DFT results

SrFeTa2N4 (Cmcm, orthorhombic); DFT (r2SCAN); D(EF): 0.13 per eV per atom
Ti4Ta4W3 (C2/m, monoclinic); DFT (r2SCAN); average Bader volume per Ti atom: 11.5 Å3; average Bader volume per Ta atom: 18.9 Å3; average Bader volume per W atom: 21.7 Å3
orthorhombic iron disulfide; r2SCAN shifted to the HSE06 gap; calculated absorption onset relative to the band gap: 0.68 eV; E_onset (direct absorption, α = 10/μm): 3.00 eV; 589 nm absorption coefficient due to k-conserving transitions: 0.00 per μm; ideal solar cell efficiency for a 0.5 μm thick absorber with direct absorption only: 4.1 %
ScPd2Zn2 (C2/m, monoclinic); DFT (r2SCAN); number of electrons in occupied 3d states per Sc atom: 1.9; occupied Sc 3d band center relative to the Fermi level: -2.58 eV; number of electrons in occupied 4d states per Pd atom: 9.4; occupied Pd 4d band center relative to the Fermi level: -3.50 eV; number of electrons in occupied 3d states per Zn atom: 10; occupied Zn 3d band center relative to the Fermi level: -7.46 eV